Computed values

r2SCAN+rVV10 run on BaAl2Se2S2 [Cccm, #66], temperature: 600 K finished: median free path (heat carriers) = 9.9 nm, median speed (heat carriers) = 2.0 km/s, median lifetime (heat carriers) = 5.4 ps
DFT-r2SCAN run on X1-gadolinium orthosilicate, temperature: 300 K finished: median free path (heat carriers) = 11 nm, median speed (heat carriers) = 2.7 km/s, median lifetime (heat carriers) = 3.9 ps
r2SCAN+rVV10 run on Cd2SnSiAs4 [I-42m, #121], temperature: 600 K finished: median free path (heat carriers) = 38 nm, median speed (heat carriers) = 1.9 km/s, median lifetime (heat carriers) = 18 ps
r2SCAN+U run on MnGeO4 [Cmmm], at 300 K finished: median free path (heat carriers) = 74 nm, median speed (heat carriers) = 4.8 km/s, median lifetime (heat carriers) = 15 ps